HfTiPd4Al2 (P-6m2), Ge dopant on an Al site (Ge_Al), 1 in 8 | OFR2 (remark: doubtful: it includes the strain energy of another functional's geometry) | energy of substitution 0.4 eV
In3AlPAs3 (Pm), Sn dopant on an Al site (Sn_Al), 1 in 4 | DFT-r2SCAN (remark: doubtful) | energy of substitution 1.6 eV
MgLaSn (P63/mmc), In dopant on a Mg site (In_Mg), 1 in 12 | DFT-HSE06 (remark: doubtful: it includes the strain energy of another functional's geometry) | energy of substitution 0.2 eV
chalcopyrite silver gallium selenide (I-42d), I dopant on a Se site (I_Se), 1 in 16 | DFT-PBEsol | energy of substitution 1.1 eV
Nb3Cr3C (Fd-3m), Sc substituting for Nb, 1 in 12 | BEEF-vdW (remark: doubtful: it includes the strain energy of another functional's geometry) | energy of substitution 0.5 eV
SrTcO3 (C2/m), In dopant on a Tc site (In_Tc), 1 in 6 | DFT-r2SCAN | energy of substitution 2.7 eV
La2PdZnAs2O2 (P-4m2), S dopant on an As site (S_As), 1 in 8 | MACE-MPA-0 (machine-learned potential) | energy of substitution -1.0 eV
HInO2 (P213), Pb substituting for In, 1 in 8 | DFT-PBEsol (remark: doubtful: the cell isn't fully relaxed) | energy of substitution 2.2 eV
Ca4IrO6 (R-3c), Cd dopant on an Ir site (Cd_Ir), 1 in 4 | r²SCAN+rVV10 | energy of substitution 0.8 eV
Fe2Co (P-6m2), Cu dopant on a Co site (Cu_Co), 1 in 18 | PET-OMat-S (machine-learned potential) (remark: doubtful: it relaxed to a cell whose proportions differ from the given one's by over 8%) | energy of substitution 0.5 eV
Bi2O2Te (I4/mmm), Pb substituting for Bi, 1 in 10 | vdW-DF2 (remark: doubtful: it includes the strain energy of another functional's geometry) | energy of substitution -0.6 eV
tetragonal copper cadmium germanium selenide, Sn dopant on a Ge site (Sn_Ge), 1 in 8 | DFT-HSE06 (remark: doubtful: it includes the strain energy of another functional's geometry) | energy of substitution -0.2 eV